Calculated properties

| crystal | system | method | remark | O 1s binding energy shift without final-state effects, relative to the O average in the defect-free film [eV] | initial-state contribution to the O 1s binding energy shift, referenced to the same atom with no defect present [eV] |
|---|---|---|---|---|---|
| amorphous oxide with a metal composition of In:Ga:Zn = 4:2:3 | O atom (bonded to 3 In and 1 Zn; 3.74 Å from the defect) at interstitial H (charge +1; as a hydroxyl; nearest metals Zn at 2.3 Å, In at 2.6 Å, In at 2.6 Å, Zn at 2.6 Å and In at 3.0 Å) | r2SCAN | not checked against measurements; a learned potential made the glass; the structure isn't a minimum in HSE06; includes a lasting rearrangement of the glass; without the cell's charged background, about 0.2 eV higher per unit of positive charge; with the core hole its sign may differ | 0.01 | -0.12 |